Calculated properties

Q: What does r²SCAN give for NbPt<sub>3</sub>Zn<sub>2</sub> (space group P4/mmm)?
A: The elastic constant (C11) is 359 GPa, the elastic constant (C12) is 107 GPa, the elastic constant (C13) is 174 GPa, the elastic constant (C33) is 262 GPa, the elastic constant (C44) is 106 GPa and the elastic constant (C66) is 66.7 GPa.

Q: What does r2SCAN+rVV10 give for RbKSnSeS<sub>2</sub> (space group P-1)?
A: The elastic constant (C11) is 36.8 GPa, the elastic constant (C12) is 8.1 GPa, the elastic constant (C13) is 5.7 GPa, the elastic constant (C22) is 35.2 GPa, the elastic constant (C23) is 17.8 GPa and the elastic constant (C33) is 31.3 GPa.

Task: estimate the r²SCAN result for Nd<sub>2</sub>O<sub>2</sub>(CN<sub>2</sub>) (space group P-3m1).
Answer: elastic constant (C11) 175 GPa, elastic constant (C12) 84.7 GPa, elastic constant (C13) 82.2 GPa, elastic constant (C33) 203 GPa, elastic constant (C44) 7.1 GPa and elastic constant (C14) -2.5 GPa

Task: estimate the r²SCAN result for MgZnS2 (space group Cm).
Answer: elastic constant (C11) 119 GPa, elastic constant (C12) 37.6 GPa, elastic constant (C13) 49.3 GPa, elastic constant (C22) 113 GPa, elastic constant (C23) 52.4 GPa and elastic constant (C33) 104 GPa

Q: What does r2SCAN+rVV10 give for ZnSb<sub>2</sub>Te (space group R3m)?
A: The elastic constant (C11) is 76.1 GPa, the elastic constant (C12) is 30.4 GPa, the elastic constant (C13) is 18.8 GPa, the elastic constant (C33) is 43.8 GPa, the elastic constant (C44) is 16.5 GPa and the elastic constant (C14) is 3.1 GPa.

Task: estimate the r²SCAN result for LaAu<sub>2</sub>Zn<sub>5</sub> (space group Immm).
Answer: elastic constant (C44) 12.8 GPa, elastic constant (C55) 36.6 GPa and elastic constant (C66) 36.7 GPa

Task: estimate the r²SCAN result for LaBS3 (space group C2/m).
Answer: elastic constant (C46) 6.2 GPa

Q: What does r²SCAN give for V<sub>2</sub>MoGe<sub>6</sub> (space group C222)?
A: The elastic constant (C44) is 115 GPa, the elastic constant (C55) is 118 GPa and the elastic constant (C66) is 112 GPa.

Q: What does r²SCAN give for SrPdAu (space group Imma)?
A: The elastic constant (C44) is 42.0 GPa, the elastic constant (C55) is 40.6 GPa and the elastic constant (C66) is 25.0 GPa.

Task: estimate the r²SCAN result for V3CrGa2N2 (space group P3m1).
Answer: elastic constant (C11) 295 GPa, elastic constant (C12) 64.0 GPa, elastic constant (C13) 109 GPa, elastic constant (C33) 303 GPa, elastic constant (C44) 128 GPa and elastic constant (C14) 3.7 GPa

Task: estimate the r²SCAN result for La<sub>2</sub>Rh<sub>4</sub>ZnSi<sub>3</sub> (space group P-4m2).
Answer: elastic constant (C11) 184 GPa, elastic constant (C12) 133 GPa, elastic constant (C13) 122 GPa, elastic constant (C33) 193 GPa, elastic constant (C44) 54.7 GPa and elastic constant (C66) 45.1 GPa

Task: estimate the r²SCAN result for Sr13Ni2 (space group P-1).
Answer: elastic constant (C44) 11.5 GPa, elastic constant (C55) 8.5 GPa, elastic constant (C66) 8.5 GPa, elastic constant (C14) 1.0 GPa, elastic constant (C15) 2.4 GPa and elastic constant (C16) -2.5 GPa